Calculated properties

Compound  Symmetry  Case  Theory  Result
Ir4P4Te3S  R3  -3% biaxial strain in the (0001) plane  PBEsol  lowest optical-branch frequency at the BZ center (negative for an imaginary mode) 114.8 1/cm
trigonal LaZrCo2Sn2  P-3m1, no. 164  -  r2SCAN  E_form -0.48 eV/atom
trigonal ordered Ge0.2Si0.8C  P3m1, no. 156  -  TPSSh  calculated energy gap 2.04 eV
monoclinic ordered In0.5Al0.5S  Cc, no. 9  at the lattice parameters of InAlSe2  LDA  calculated energy gap 1.35 eV
monoclinic Na2NiZnO4  P2/m, no. 10  +1.2% [100] uniaxial strain  PBEsol  near-Fermi-level density of states (DOS, window half-width ≈ 0.2 eV) 0.358 states/eV per atom; E(ε) − E(0) 0.753 meV per atom; stress along the uniaxial loading direction (positive for tension) 2.087 GPa
monoclinic InGaAl4P2As4  Cm, no. 8  -  r2SCAN  calculated density 3.961 g/cm^3; ⟨dNN⟩ 2.413 Å; a 6.951 Å; b lattice parameter 12.03 Å; c-axis length 6.950 Å; lattice angle β of the conventional cell 109.3 degrees
FePtNi2  P4/mmm  -  LDA  net spin moment 1.13 Bohr magnetons per atom
YTiB4  Pmma  2 + 2 superlattice  PBEsol  mean atomic volume 10.1 A^3/atom